Formula & System & Functional & Remark & Magnetic moment of the Mo solute [μB] \\
\hline
Mo solute at the Σ9 (221)[1$\bar{1}$0] STGB in fcc Cu & substitutional solute on the Cu site, 2.61 atoms nm⁻² & LDA & the functionals differ on the solute's moment & 0.00 \\